First-principles data

Q: What does r2SCAN meta-GGA give for Cs$_4$BaSr$_3$As$_2$Sb$_2$ (Fmm2, #42)?
A: The highest zone-centre vibration of the computed cell is 149.2 cm⁻¹ and the energy of mixing from Cs2Sr2AsSb and Cs2Ba2AsSb in the P4mm structure is 4.084 meV/atom.

Q: What does r2SCAN meta-GGA give for SnS2 (I-42d)?
A: The highest zone-centre vibration of the computed cell is 357.2 cm⁻¹.

Q: What does rVV10 give for BiPTe$_2$IBr (Pm, #6)?
A: The highest zone-centre vibration of the computed cell is 265.4 cm⁻¹ and the energy of mixing from BiPTe2I2 and BiPTe2Br2 in the Pm structure is 2.070 meV/atom.

Q: What does r2SCAN meta-GGA give for β-Zn2P2O7 (C2/m)?
A: The highest zone-centre vibration of the computed cell is 1121 cm⁻¹.

Q: What does DFT (PBEsol) give for Hg$_4$Se$_2$STe (Amm2, #38)?
A: The highest zone-centre vibration of the computed cell is 233.4 cm⁻¹ and the energy of mixing from Hg4S3Te and Hg4Se3Te in the Amm2 structure is 4.391 meV/atom.

Task: estimate the r2SCAN meta-GGA result for TaIrCoAl (R3m, #160) (biaxial ε$_∥$ = -1%, (110) plane).
Answer: highest zone-centre vibration of the computed cell 323.5 cm⁻¹, largest spin moment on one atom 1.647 μB, energy relative to the unstrained cell 3.917 meV/atom and mean in-plane stress, positive in tension -4.474 GPa

Task: estimate the r2SCAN meta-GGA result for Ca$_6$Cu$_2$AuBi$_3$ (Immm, #71).
Answer: highest zone-centre vibration of the computed cell 191.3 cm⁻¹ and energy of mixing from Ca2AuBi and Ca2CuBi in the Fm-3m structure -0.014 meV/atom

Task: estimate the HSE06 hybrid DFT result for In$_2$Al$_4$AsP$_3$Sb$_2$ (C2, #5).
Answer: highest zone-centre vibration of the computed cell 397.4 cm⁻¹ and energy of mixing from InAl2P2Sb and InAl2As2Sb in the Imm2 structure 0.532 meV/atom